compound; system; theory; remark; N 1s XPS peak shift in binding energy, referenced to N with 3 bonded H neighbours in NH3 vapour [eV]
OH-terminated amorphous SiO2 (4.1 OH nm⁻²); "N atom (in a molecule with no bond to the surface; bonded to 3 H; accepting an H bond from O, donating an H bond to O) of intact adsorbed NH3, surface coverage 0.69 nm⁻²"; PBEsol ΔSCF on r2SCAN+rVV10 geometries; "not checked against measurements; one small patch, and a learned potential made the glass; the surface is metastable, as it has a lower form"; 0.07